DFT (PBEsol) predicts that the (11-20) surface of SrCoAsO6 [P312] (4.9 Å film) has a net magnetization of 0.22 μB per atom.

MACE-MPA-0 (machine-learned potential) predicts that Sr4RhAg2 [C2/m] has a wavenumber of the lowest-lying optical phonon at the Brillouin zone centre (negative if imaginary) of 45.34 cm⁻¹.